HSE06 predicts that rhombohedral MgZnSeS in R3m has a calculated E_gap of 3.03 eV.

r2SCAN predicts that rhombohedral CaAu12In6 in R-3 has a calculated band gap including spin-orbit coupling of 0.00 eV.

r²SCAN+rVV10 gives triclinic C12H24MgO2 in P-1 a CBM effective mass of 3.30 m_e.

r2SCAN predicts that monoclinic Fe4Rh5Pd2 in C2/m has a plasma frequency of 4.51 eV, a √⟨v_F²⟩ of 4.20 ×10⁵ m/s, a ρ0λ product of 13.8 ×10⁻¹⁶ Ω m², a lowest plasma frequency ωp of 4.31 eV, a plasma frequency along the direction where it is highest of 4.67 eV and a ρλ along the most favorable axis of 12.8 ×10⁻¹⁶ Ω m².

r²SCAN+rVV10 predicts that tetragonal NaTeI4 in I-4m2 has a reflectance (λ = 450 nm) of 41 %, a reflectance (λ = 550 nm) of 50 %, a reflectance (λ = 633 nm) of 52 % and a reflectance (λ = 650 nm) of 53 %.

r2SCAN gives monoclinic BaBiBS4 in P2_1/m a hole effective mass along b of 0.75 m_e, a hole eff. mass (3° from [101]) of 2.1 m_e and a hole eff. mass (14° from [10−1]) of 3.6 m_e.

r²SCAN+rVV10 shifted to the HSE06 gap gives triclinic B17H17S2 in P-1 an optical absorption edge at 1 μm⁻¹ (direct transitions only) of 3.98 eV, a calculated offset of the absorption onset above the band gap of 0.08 eV, an optical absorption edge at 10 μm⁻¹ (direct transitions only) of 4.06 eV, a direct contribution to the absorption coefficient at 589 nm of 0.00 per μm and a theoretical maximum power conversion efficiency of a 0.5 μm thick solar cell from direct absorption of 0.0 %.

r²SCAN+U gives trigonal CaCoRuO6 in P312 a closest Co–O contact distance of 1.86 angstrom, a closest Ru–O contact distance of 1.88 angstrom and a closest Ca–O contact distance of 2.38 angstrom.

r²SCAN+rVV10 gives orthorhombic CsNbSe3 in Cmc2_1 a closest Nb–Se contact distance of 2.41 angstrom and a closest Cs–Se contact distance of 3.74 angstrom.

r2SCAN predicts that WCrAl2 in P4mm has an interband contribution to ε2 at 0.5 eV of 3.5, an interband contribution to ε2 at 0.75 eV of 3.4, an interband contribution to ε2 at 1 eV of 5.9, an interband contribution to ε2 at 1.25 eV of 10, an interband contribution to ε2 at 1.5 eV of 13 and an interband contribution to ε2 at 2 eV of 15.

r2SCAN gives trigonal BaSn2 in P-3m1 a B0 of 37 GPa.

r²SCAN+U gives FrGaCr2O8 in P-3 an electric field gradient (EFG) Vzz at chromium nuclei of -0.041 ×10²¹ V/m², a (Vxx − Vyy)/Vzz at the Cr site of 0.00, a size of the Cr NMR quadrupolar coupling CQ of 0.147 MHz and a max. NQR freq. (Cr) of 0.074 MHz.